DFT results

transition-state theory on ωB97M-V//r2SCAN+rVV10 run on amorphous SiO2 surface bearing 4.1 OH groups per nm², reaction O-H* + PH3 → O-PH2* + H2, at a gas pressure of 10 Pa, in a 1.45 nm² simulation cell (remark: r2SCAN+rVV10 missed its lab check on sticking probabilities; one patch of a glass that a learned potential made; the slab has a lower form) finished: log10 of the net rate per site in s⁻¹ at 150 °C, for this reaction in the absence of competing ones = -31.2, log10 of the net rate per site in s⁻¹ at 250 °C, for this reaction in the absence of competing ones = -25.2, log10 of the net rate per site in s⁻¹ at 350 °C, for this reaction in the absence of competing ones = -21.0, log10 of the net rate per site in s⁻¹ at 450 °C, for this reaction in the absence of competing ones = -18.0